Calculated properties

## interstitial O near the interface of amorphous SiO2 on amorphous InGaZnO4, 1.2 Å into the amorphous InGaZnO4 from interface 1, bonded to 1 In + 1 O at charge +2, bonded to 2 Ga + 1 In at charge -2
TASK results
remark: one site in one model; the defect moves or rebonds away from this site; the same calculation in HSE06 missed its lab check
U_eff (q = 0): 0.68 eV

## N on O's site near the interface of amorphous HfO2 on amorphous InGa3Zn2O8, 1.5 Å into the amorphous InGa3Zn2O8 from interface 1, at a site bonded to 2 Ga + 1 Hf
HSE06 results
remark: one site in one model; includes a wider rearrangement of the stack; not converged with the cell's size; an unsure charge correction; this method missed its lab check
U_eff (q = +1): 0.97 eV

## V_Si near the interface of HfO2/SiO2 on Si(110), 2.7 Å into the Si from interface 4, the lower (110) face of Si against SiO2, at a site bonded to 4 Si
r²SCAN results
remark: one site in one model; a nearby site is lower; a lower state of another sort isn't counted; not converged with the cell's size; the same calculation in HSE06 missed its lab check
U_eff (q = +1): 0.19 eV
U_eff (q = 0): 0.43 eV

## interstitial C atom close to the interface between SiO2 and 4H-SiC(11-20), a-SiO2, 0.7 Å from interface 2, bonding 1 C + 1 O (charge +2) / 1 O + 2 Si (charge -2)
HISS results
remark: one site in one model; includes a wider rearrangement of the stack; the defect moves or rebonds away from this site; its depth differs with its charge; the same calculation in HSE06 missed its lab check
U_eff (q = -1): 2.04 eV

## Ga-vacancy defect near the interface of a pseudomorphically strained Al0.5Ga0.5N epilayer on GaN(0001), 1.6 Å deep on the Al0.5Ga0.5N side of interface 1 with Ga-polar (0001) GaN, 4 N neighbours
HISS results
remark: one site in one model; a broken-symmetry spin state; the same calculation in HSE06 missed its lab check
U_eff (q = 0): 0.31 eV

## a Ga vacancy near the interface of SiO2 on the polar faces of Al0.25Ga0.75N, 5.8 Å into the Al0.25Ga0.75N from interface 1, the metal face, (0001), of Al0.25Ga0.75N against SiO2, at a site bonded to 4 N
r²SCAN results
remark: one site in one model; the defect moves or rebonds away from this site; not converged with the cell's size; an unsure charge correction; the same calculation in HSE06 missed its lab check
U_eff (q = +3): 0.74 eV

## interstitial H near the a-ZrO2/a-Al2O3 interface, z = 4.7 Å into a-Al2O3 (z = 0 at interface 2), nearest bonded atoms 1 O at q = +1 and 2 Al at q = -1
r²SCAN results
remark: one site in one model; its depth differs with its charge; the same calculation in HSE06 missed its lab check
U_eff (q = 0): -2.92 eV

## interstitial H in the near-interface region of the SiO2/GaN(1-100) system, 5.3 Å into GaN from interface 1, bonded to 1 N in charge state +1 and to 3 Ga in charge state -1
TASK results
remark: one site in one model; its depth differs with its charge; the same calculation in HSE06 missed its lab check
U_eff (q = 0): -2.00 eV

## interstitial O near the a-HfO2/a-In2O3 interface, 1.7 Å into the amorphous HfO2 from interface 2, bonded to 2 In + 1 O at charge +2, bonded to 2 Hf + 1 In at charge -2
HISS results
remark: one site in one model; the defect moves or rebonds away from this site; not converged with the cell's size; its depth differs with its charge; the same calculation in HSE06 missed its lab check
U_eff (q = 0): 0.29 eV

## interstitial H near the interface of Al2O3 on As-terminated GaAs(001), 1.0 Å into the GaAs from interface 2, the lower As-terminated (001) face of GaAs against Al2O3, bonded to 1 As at charge +1, bonded to 1 As at charge -1
r²SCAN results
remark: one site in one model; the same calculation in HSE06 missed its lab check
U_eff (q = 0): -0.33 eV

## Ga_As near the Al2O3/cation-terminated In0.5Ga0.5As(001) interface, distance into In0.5Ga0.5As from interface 1 of 5.0 Å, interface 1 being the upper (001) face of In0.5Ga0.5As with cation termination, against Al2O3, neighbours 2 Ga + 2 In
HISS results
remark: one site in one model; the same calculation in HSE06 missed its lab check
U_eff (q = -1): 0.40 eV

## V_As near the Al0.25Ga0.75As/GaAs(001) interface, with the Al0.25Ga0.75As pseudomorphic, distance into Al0.25Ga0.75As from interface 1: 5.0 Å, first coordination shell of 1 Al and 3 Ga
TASK results
remark: one site in one model; includes a wider rearrangement of the stack; the same calculation in HSE06 missed its lab check
U_eff (q = +1): 1.15 eV
U_eff (q = 0): -0.02 eV

## interstitial O near the a-HfO2/a-InGaZn4O7 interface, amorphous InGaZn4O7 layer, 1.0 Å away from interface 2, bonded to 2 oxygen when the charge is +2, and to 2 hafnium and 1 zinc when it is -2
HSE06 results
remark: one site in one model; the defect moves or rebonds away from this site; not converged with the cell's size; its depth differs with its charge; this method missed its lab check
U_eff (q = 0): 1.97 eV

## interstitial H near the a-La2O3/a-SiO2 interface, z = 3.5 Å into a-SiO2 (z = 0 at interface 2), nearest bonded atoms 1 O at q = +1 and 1 Si at q = -1
TASK results
remark: one site in one model; includes a wider rearrangement of the stack; its depth differs with its charge; the same calculation in HSE06 missed its lab check
U_eff (q = 0): -2.95 eV

## near-interface oxygen vacancy in the HfO2/Ga-terminated GaAs(001) stack, 4.4 Å into the amorphous HfO2 from interface 2, the lower cation-terminated (001) face of GaAs against HfO2, at a site bonded to 3 Hf
TASK results
remark: one site in one model; a lower structure may be missing; the same calculation in HSE06 missed its lab check
U_eff (q = +1): 0.56 eV

## substitutional Sn on an Zn site near the amorphous Al2O3/amorphous InGaZn4O7 interface, 1.4 Å from interface 2 in a-InGaZn4O7, coordinated by 4 O
r²SCAN results
remark: one site in one model; includes a wider rearrangement of the stack; not converged with the cell's size; the same calculation in HSE06 missed its lab check
U_eff (q = +1): -0.64 eV

## interstitial H defect near the a-Al2O3/β-Ga2O3 interface with (-201) orientation, 0.2 Å into the β-Ga2O3 from interface 1, bonded to 1 O at charge +1, bonded to 3 Al at charge -1
r²SCAN results
remark: one site in one model; its depth differs with its charge; the same calculation in HSE06 missed its lab check
U_eff (q = 0): -3.12 eV

## interstitial Ti near the interface of SiO2 on Si(001) (model 2), 1.0 Å into the Si from interface 1, bonded to 3 O + 1 Si at charge +2, bonded to 3 O + 1 Si at charge -1
r²SCAN results
remark: one site in one model; not converged with the cell's size
U_eff (q = +1): 1.26 eV

## Ga-vacancy defect near the interface of a pseudomorphically strained Al0.25Ga0.75N epilayer on GaN(0001), d = 1.0 Å into Al0.25Ga0.75N from interface 2, (000-1) N-face of GaN abutting Al0.25Ga0.75N, NN: 4 N
HISS results
remark: one site in one model; the defect moves or rebonds away from this site; not converged with the cell's size; the same calculation in HSE06 missed its lab check
U_eff (q = +3): 0.88 eV